| formula | space group | case | method | remark | result |
|---|---|---|---|---|---|
| Si₃H₈ on NbSi₂(101̄2) with Si termination and an Br precoverage of 6.5 per nm² | - | surface cell area 1.53 nm² | r2SCAN+rVV10//rev-vdW-DF2 | the same calculation in rev-vdW-DF2 missed its lab check on clean surfaces; the surface itself rearranges; an adsorbed state may be short-lived | binding energy to the surface (negative if bound) -0.43 eV |
| O-vacancy–H complex near the interface of non-crystalline Al₂O₃ on ZnO(112̄0) | - | at a depth of 0.5 Å in the ZnO from interface 1 | r2SCAN | one site in one model; not checked against measurements | energy required to remove the H atom to a free neutral atom at fixed defect charge +1 3.58 eV; H binding energy E_b (free-atom reference, positive if bound, E_F at the ZnO CBM) 3.29 eV |
| Si-Si scission by OH⁻(aq) (Si model cluster: Si(SiH₃)F₂-SiH₃) | - | associative path, 1 extra explicit water, 1 M etchant | ωB97M-V/SMD//B3LYP-D4 | this method missed its lab check; no saddle was found, so a constrained structure stands in for it; with so few waters the separated reactants lie too high, so the etchant seems too reactive | ΔE_elec of TS1 (Si–O formation, H transfer) vs. separated reactants -19.2 kJ mol⁻¹ |
| B diffusion along the Σ11 (332)[1-10] symmetric tilt grain boundary in bcc W | - | - | r2SCAN | this method missed its lab check | interstitial B migration energy along [11̄0] 2.51 eV; interstitial B migration energy along [113̄] 1.05 eV |
| HfO2/SiO2 on Si0.75Ge0.25(001) strained to Si | - | Si atom (bonded to 2 O at 1.64 to 1.67 Å and 2 Si at 2.34 to 2.39 Å; bonded to the added O; 0.4 Å into the Si0.75Ge0.25 from the Si0.75Ge0.25/SiO2 interface at the channel's upper face) at an O vacancy with added H and OH (charge 0; 0.2 Å into the amorphous SiO2 from the Si0.75Ge0.25/SiO2 interface at the channel's upper face) in a stack | r2SCAN ΔSCF on HSE06 geometries | atoms' shifts narrowly missed their lab check; one small model of the interface; the alloy is an ordered stand-in; the frozen core made Si's shifts 12% too large in test molecules | defect-induced shift in the Si 2p binding energy of the same atom 0.10 eV |
| near-interface C dangling bond backed by three Si, SiO₂ on the polar faces of 4H-SiC, model 3 | - | 0.7 Å into the 4H-SiC from interface 2, the C face, (000-1), of 4H-SiC against SiO2, total charge +1, reaction: C-H → bare C + H in a nearby bond | r2SCAN + harmonic transition-state theory | one path at one site in one model; the bonds that change differ from those named; only H's modes are counted; no tunnelling; the same calculation in HSE06 missed its lab check | hydrogen/deuterium rate ratio of the forward reaction at 125 °C 3.4; hydrogen/deuterium rate ratio of the forward reaction at 400 °C 2.2 |
| freestanding (0001)-oriented film of wurtzite ZnO (P63mc, 6 cation layers thick) | - | OH⁻/H⁺ adsorbed on the positive/negative polar surface, 1 of each per 2×2 supercell of area 36 Å² | r2SCAN+rVV10 | not checked against measurements; unsure, as the film's gap is nearly or fully closed in r2SCAN+rVV10; sensitive to the arrangement of H | E_vac(P+ face) − E_vac(P− face) -3.75 eV |
| ordered Hf₀.₅Zr₀.₅O₂ | No. 7 | N-La pair (NO–LaHf), polar orthorhombic phase, Hf and Zr in alternate (001) planes, charge +1, spin 1/2, on the O site with 2 Hf and 2 Zr at a mean 2.19 Å, about C1 symmetry, nucleus: Hf with 6 O at 1.97 to 2.27 Å and 1 N at 2.15 Å, 2.15 Å from the atom with the most spin | PBEsol on HSE06 geometries | this charge is never the stable one; the isotropic part lacks core polarization | ¹⁷⁷Hf isotropic hyperfine parameter a_iso -8.74 MHz; ¹⁷⁷Hf anisotropic hyperfine parameter b (A∥ = a + 2b) -0.15 MHz |
| tungsten trioxide | No. 14 | interstitial Mn atom (Mnᵢ), growth conditions chosen to minimise the dopant's formation energy, Mn chemical potential -2.4 eV referenced to the element | r2SCAN with HSE06 band edges | a lower state may be missing; not checked against measurements | formation energy at the VBM for charge state +6 -9.65 eV; formation energy at the VBM for charge state +4 -8.76 eV; formation energy at the VBM for charge state +3 -6.99 eV; formation energy at the VBM for charge state +2 -5.17 eV; ΔH_f (E_F = E_VBM + E_g/2) -2.55 eV |
| free-standing (101) slab of polar orthorhombic (Pca21) ZrO₂ with 8 cation layers | - | polar along c, each face carrying 1 HF per 37 Å² surface cell | r2SCAN+rVV10 | not checked against measurements; it may have no barrier to the lower form; only metastable | polar displacement at the film center normalized to the bulk value (along the bulk polar direction) 48 %; abs. IP polar displacement, cations vs. anions, film center 0.139 angstrom; polar displacement of cations relative to anions at the film center, toward the positive surface 0.060 angstrom |
| cubic ZnS (F-43m) with Ga on 6.25% of the Zn sites (1.6×10²¹ cm⁻³) | - | periodic array of neutral dopants, at the undoped r2SCAN lattice, no spin-orbit coupling | r2SCAN | not checked against measurements; its carriers are neither clearly free nor bound | ΔE_VBM (doped minus undoped, host cores aligned) -0.027 eV; band-unfolding weight of the VBM state 98 %; Ga character at the top of the valence band 0.5 %; VBM spin splitting (minority − majority) 0.027 eV |
| rupture of the In–O linkage of In(OH)₂(H₂O)–OSi(OH)₃ (a molecular model of indium silicate) on reaction with HF in water | - | microsolvated by 3 extra waters, 1 mol/L etchant, metal binds the entering ligand first | LC-ωPBE-D3(BJ)/SMD//B3LYP-D4 | this method missed its lab check; includes the metal's uptake of water; the metal may hold too few waters; forms with a further bridge, which can be much lower, were left out | Gibbs free energy of association of the separated reactants into the reactant complex at 25 °C -49.5 kJ mol⁻¹ |